| compound | system | theory | net spin on the atom (in its Voronoi cell) [electrons] |
|---|---|---|---|
| Si | (Ga_Si + Ga_Si) complex, charge -1, spin 1/2, about D3d symmetry, nucleus: Ga with 3 Si at 2.38 Å and 1 Ga at 2.59 Å, part of the defect and with the most spin, mean of 2 alike | PBEsol on HSE06 geometries | 0.197 |